a slab model of the monoclinic Hf0.5Zr0.5O2 (001) surface (P21/c, free-standing, 6 cation layers) (Hf and Zr in alternate planes, 2×1 cell, bare, doped with 1 Si for Hf per 53 Å² cell, dopants in the second cation layer at the face with the lower vacuum level before doping) was studied in r²SCAN+rVV10 (remark: this method missed its lab check), where its Si segregation energy relative to the slab centre (negative if favourable) equals 0.085 eV per Si.